{"formula": "InGaZnO4 quenched into the amorphous state at 270 K ps⁻¹", "case": "Ga atom (neighbours O at 1.84 and 1.84 Å; H at 1.66 Å; nearest metal Zn at 2.71 Å; 1.34 Å from the defect) with the most spin in its sphere at an O vacancy holding one H (charge 0; as H on metal; the missing O was bonded to 1 In, 1 Ga and 1 Zn; nearest metals Ga at 1.3 Å, Zn at 2.2 Å, In at 2.3 Å, In at 3.1 Å and Ga at 3.5 Å)", "xc": "LAK on r²SCAN geometries", "remark": "a learned potential made the glass; it may ionize in a larger cell; this form is never the stable one in HSE06", "net s spin on the atom (in its PAW sphere) [electrons]": 0.088, "net p spin on the atom (in its PAW sphere) [electrons]": 0.107, "net d spin on the atom (in its PAW sphere) [electrons]": 0.008}